{"formula": "niobium monoarsenide (NbAs)", "sg": "I4_1md, No. 109", "case": "isolated 1.13 nm thick (112) slab, 10 atomic planes, different top and bottom terminations (top: Nb), ordered array of 3.2 F adatoms per nm² on the upper surface", "xc": "PBEsol on rescaled r2SCAN geometries", "remark": "not checked against measurements", "adsorption energy per F atom (against ½ F2, negative if bound, without zero-point energy) [eV]": -4.73}